## process GeH2(SiH3)(g) + e⁻ → GeH(SiH3)(g) + H⁺(g) + 2e⁻
PBE0-D3(BJ)//ωB97X-D3(BJ) results
remark: not checked against measurements
thermochemical reaction threshold ΔE(0 K): 16.19 eV

## reaction NbOF2(g) + e⁻ → NbF2(g) + O⁻(g)
ωB97M-V//ωB97X-D3(BJ) results
remark: not checked against measurements
thermochemical reaction threshold ΔE(0 K): 5.66 eV

## gas-phase dissociative ionization e⁻ + Hf(MeCp)Me(OMe) → Hf(MeCp)Me + OCH3⁺ (rearranged) + 2 e⁻
B2GP-PLYP-D3(BJ)//ωB97X-D3(BJ) results
remark: not checked against measurements
thermochemical reaction threshold ΔE(0 K): 12.56 eV

## gas-phase dissociative ionization e⁻ + InMe2(Me-amd) → InMe2 + Me-amd⁺ (rearranged) + 2 e⁻, Me-amd: N,N'-dimethylacetamidinato
ωB97M-V//ωB97X-D3(BJ) results
remark: not checked against measurements
thermochemical reaction threshold ΔE(0 K): 11.82 eV

## the gas-phase ion-pair formation e⁻ + SiOFBr → SiFBr⁺ + O⁻ + e⁻
ωB97M-V//ωB97X-D3(BJ) results
remark: not checked against measurements
thermochemical reaction threshold ΔE(0 K): 13.69 eV

## gas-phase dissociative electron attachment e⁻ + SiH3Et → SiH2Et⁻ + H
r²SCAN-D4//ωB97X-D3(BJ) results
remark: not checked against measurements
thermochemical reaction threshold ΔE(0 K): 2.67 eV

## gas-phase ion-pair formation e⁻ + Zn(NMe2)2 → Zn(NMe2)⁺ + NMe2⁻ + e⁻
ωB97M-V//ωB97X-D3(BJ) results
remark: not checked against measurements
thermochemical reaction threshold ΔE(0 K): 9.77 eV

## gas-phase ion-pair formation e⁻ + SiCl3(OPh) → SiCl3⁻ + OPh⁺ + e⁻
B2GP-PLYP-D3(BJ)//ωB97X-D3(BJ) results
remark: not checked against measurements
thermochemical reaction threshold ΔE(0 K): 9.92 eV

## gas-phase dissociative ionization e⁻ + LaHEt2 → LaEt2 + H⁺ + 2 e⁻
ωB97M-V//ωB97X-D3(BJ) results
remark: not checked against measurements
thermochemical reaction threshold ΔE(0 K): 16.57 eV

## the gas-phase dissociative ionization e⁻ + C6H5Br → C6H4Br⁺ (SMILES Brc1[c]cccc1) + H + 2 e⁻, parent molecule: bromobenzene
CCSD(T)//ωB97X-D3(BJ) results
thermochemical reaction threshold ΔE(0 K): 13.42 eV

## e + CHF2O → O + CHF2+ + 2e (dissociative ionization, gas phase), parent molecule: difluoromethoxy radical
r²SCAN-D4//ωB97X-D3(BJ) results
remark: not checked against measurements
thermochemical reaction threshold ΔE(0 K): 13.13 eV

## gas-phase dissociative electron attachment e⁻ + CH2NMe2 → MeN=CH2 + CH3⁻, parent molecule: dimethylaminomethyl radical
CCSD(T)//ωB97X-D3(BJ) results
remark: not checked against measurements
thermochemical reaction threshold ΔE(0 K): 0.72 eV

## process ReO2Cl(g) + e⁻ → ReO2(g) + Cl⁺(g) + 2e⁻
r²SCAN-D4//ωB97X-D3(BJ) results
remark: not checked against measurements
thermochemical reaction threshold ΔE(0 K): 17.83 eV

## gas-phase dissociative ionization e⁻ + BF3(py) → BF3⁺ + pyridine + 2 e⁻, py: pyridine
PBE0-D3(BJ)//ωB97X-D3(BJ) results
remark: not checked against measurements
thermochemical reaction threshold ΔE(0 K): 16.09 eV

## gas-phase ion-pair formation e⁻ + IrCp(CO)(CNMe) → Ir(CO)(CNMe)⁺ + Cp⁻ + e⁻, CNMe: methyl isocyanide
B2GP-PLYP-D3(BJ)//ωB97X-D3(BJ) results
remark: not checked against measurements; a ground state's spin is unsure
thermochemical reaction threshold ΔE(0 K): 9.80 eV

## gas-phase ion-pair formation e⁻ + RhCp → Rh⁺ + Cp⁻ + e⁻
CCSD(T)//ωB97X-D3(BJ) results
remark: not checked against measurements; an atom's spin-orbit lowering may be too small
thermochemical reaction threshold ΔE(0 K): 8.93 eV